DFT results

An F atom (bonded to 2 Hf of the surface) of reacted XeF2 (split into Xe (with no bond to the surface) and 2 × F (on Hf)) on amorphous HfO2 with 6.7 F per nm² (coverage 0.84 per nm²) was studied in HSE06 ΔSCF on r²SCAN+rVV10 geometries (remark: its lab check passed, but had no case like this; one small patch, and a learned potential made the glass; the surface is metastable, as it has a lower form; other products may be lower), where its F 1s core-level binding energy (CLBE, from the surface's pre-adsorption vacuum level, aligned to one measured peak) equals 691.54 eV.